DFT results

* Pd2SeTe (space group P-6m2): DFT (PBE) elastic modulus C33 151.0 GPa, elastic modulus C44 7.27 GPa, νH 0.447, aggregate compressional wave velocity VP 3.748 km s⁻¹, polycrystalline shear wave velocity 1.157 km s⁻¹, θD from the mean sound velocity 143.5 K
* MoSeTe (space group R3m): PBE+D3(BJ) elastic modulus C33 62.24 GPa, elastic modulus C44 28.08 GPa, mh* (harmonic average over directions) 1.054 m0
* BiSbSe₂Te (space group R3m, No. 160): DFT-LDA elastic modulus C33 60.74 GPa, elastic modulus C44 39.61 GPa, νH 0.247
* Ga₄TeSeS₂ (space group P3m1, No. 156): DFT-LDA elastic modulus C33 43.27 GPa, elastic modulus C44 16.11 GPa, νH 0.236
* K3Sb (space group P63/mmc): DFT (PBE) elastic modulus C33 26.93 GPa, elastic modulus C44 4.55 GPa, νH 0.277, aggregate compressional wave velocity VP 3.002 km s⁻¹, polycrystalline shear wave velocity 1.666 km s⁻¹, θD from the mean sound velocity 156.3 K
* ZrTaN₂ (space group P-6m2, No. 187): DFT (PBEsol) elastic modulus C33 591.5 GPa, elastic modulus C44 148.0 GPa, Drude plasma energy ħω_p averaged over directions 4.493 eV, unscreened plasma energy in the basal plane 3.656 eV, c-axis unscreened plasma energy 5.816 eV, direction-averaged resistivity scaling figure of merit (ρ0λ) 12.52 10⁻¹⁶ Ω m²
* 2H-CuGaO2 (space group P63/mmc): DFT (PBE) elastic modulus C33 445.5 GPa, elastic modulus C44 29.72 GPa, νH 0.328, aggregate compressional wave velocity VP 6.138 km s⁻¹, polycrystalline shear wave velocity 3.105 km s⁻¹, θD from the mean sound velocity 460.0 K
* ZnCdTe₂ (space group R3m, No. 160): PBEsol+D3 elastic modulus C33 85.44 GPa, elastic modulus C44 15.68 GPa, νH 0.352, aggregate compressional wave velocity VP 3.567 km s⁻¹, polycrystalline shear wave velocity 1.704 km s⁻¹, θD from the mean sound velocity 182.3 K
* MoWS₂Se₂ (space group P-6m2, No. 187): rev-vdW-DF2 elastic modulus C33 51.62 GPa, elastic modulus C44 15.31 GPa
* wurtzite AlN (space group P63mc): r2SCAN meta-GGA elastic modulus C33 391.4 GPa, elastic modulus C44 124.3 GPa [experiment: C33 390 GPa (wurtzite, 300 K), C44 125 GPa]
* Zr2CIn MAX phase (space group P63/mmc): DFT (PBEsol) elastic modulus C33 233.1 GPa, elastic modulus C44 80.25 GPa, νH 0.219, aggregate compressional wave velocity VP 5.880 km s⁻¹, polycrystalline shear wave velocity 3.526 km s⁻¹, θD from the mean sound velocity 443.8 K
* InGaAl2O6 (space group R3): DFT (PBEsol) elastic modulus C33 321.1 GPa, elastic modulus C44 98.31 GPa, νH 0.275, aggregate compressional wave velocity VP 7.834 km s⁻¹, polycrystalline shear wave velocity 4.363 km s⁻¹, θD from the mean sound velocity 678.0 K
* Ti₂AlCuO₆ (space group R3, No. 146): DFT (PBEsol) elastic modulus C33 303.9 GPa, elastic modulus C44 72.50 GPa, νH 0.328, aggregate compressional wave velocity VP 8.098 km s⁻¹, polycrystalline shear wave velocity 4.099 km s⁻¹, θD from the mean sound velocity 641.4 K
* Cd₂SeTe (space group P-4m2, No. 115): DFT-LDA elastic modulus C33 64.60 GPa, elastic modulus C44 19.69 GPa
* wurtzite CdTe (space group P6₃mc, No. 186): r²SCAN+D3(BJ) elastic modulus C33 72.01 GPa, elastic modulus C44 11.22 GPa, νH 0.356, aggregate compressional wave velocity VP 3.231 km s⁻¹, polycrystalline shear wave velocity 1.526 km s⁻¹, θD from the mean sound velocity 156.8 K [experiment: CdTe (F-43m): Debye temperature 160 K (calorimetric, limit T to 0 K); CdTe (zincblende, F-43m): Poisson's ratio 0.41, longitudinal speed of sound 3.4 km/s (300 K), transverse speed of sound 1.7 km/s (300 K)]
* InGa₂PBi₂ (space group I-4m2, No. 119): DFT (PBE) elastic modulus C33 59.06 GPa, elastic modulus C44 21.94 GPa